DFT results

GGA-PBE predicts that ZrTiSiGe (P21/m) has a N(E) within ~0.2 eV of EF of 0.366 states/eV per atom.
GGA-PBEsol gives the (10-10) surface of MoN (P63/mmc) (7.4 Å film) a N(E) within ~0.2 eV of EF of 0.603 states/eV per atom.
GGA-PBEsol gives the (101̄0) surface plane of hexagonal LaCl₃ (13.2 Å film) (remark: doubtful: it includes the strain energy of another functional's geometry) an E_surf of 0.2 J m⁻².
SCAN gives the (001) surface of TlI (Fm-3m) (7.1 Å film) (remark: doubtful: it includes the strain energy of another functional's geometry) an E_surf of 0.1 J m⁻².
PBEsol+U gives the (0001) surface plane of ilmenite NiTiO₃ (9.2 Å film) (remark: doubtful: it includes the strain energy of another functional's geometry) an E_surf of 1.5 J m⁻².
PBE+D3(BJ) predicts that a 2D sheet of BiSbSeTe₂ (P2/m) (1 layer) has an enthalpy of formation of -0.2 eV/atom.
r²SCAN gives the (112̄0) surface plane of ordered AlP₀.₅As₀.₅ (R3m) (11.8 Å film) (remark: doubtful: it includes the strain energy of another functional's geometry) an E_surf of 0.9 J m⁻².
PBE+D3(BJ) gives neutral Sb on the As site (Sb(As)) in ordered AlAs₀.₅Sb₀.₅ (P4̄m2) (32-atom cell, from the pure elements) (remark: doubtful: it includes the strain energy of another functional's geometry) a formation enthalpy of 0.6 eV.
r²SCAN gives the (001) surface plane of naquite (FeSi) (20.0 Å film) (remark: doubtful) an E_surf of 2.7 J m⁻².
PBE+D3(BJ) predicts that CoSe (P4/nmm) has an enthalpy of formation of -0.3 eV/atom. When CoSe (P63/mmc) is measured, the formation enthalpy is -14.6 kcal/mol (298 K).
GGA-PBE predicts that ordered Cs₀.₅K₀.₅Br (R3̄m) has an a-axis length of 4.970 Å, a lattice constant c of 24.57 Å, a volumetric mass density of 3.145 g/cm³, a nearest-neighbor distance averaged over all atoms of 3.470 Å and a shortest interatomic distance of 3.412 Å.
HSE06@PBE predicts that the (11-20) surface of SiGe (P3m1) (5.9 Å film, hydrogen-capped) has a calculated Eg (direct) of 2.144 eV.
r2SCAN+D3(BJ) predicts that a 2D sheet of Hf₃Se₅S (P31m) (1 layer) has a cleavage energy of 0.3 J m⁻².
GGA-PBE gives the (100) surface plane of YSc₂In₂N₅ (C2/m) (4.7 Å film) (remark: doubtful: it includes the strain energy of another functional's geometry) an E_surf of 2.1 J m⁻².
HSE predicts that a Fe dopant on a Co site (Fe(Co)) in rutile CoF₂ (under -1.6% of biaxial strain in the (001) plane, 1 in 8) has a calculated widest gap in the density of states around EF of 3.112 eV, a calculated energy of the lowest unoccupied state relative to the highest occupied state of 3.112 eV, a total magnetization of the cell of 25 μB and a maximum atom-resolved spin moment of 3.422 μB.
GGA-PBEsol predicts that the (100) surface plane of C54 TiSi₂ (4.8 Å film) has an E_surf of 2.2 J m⁻².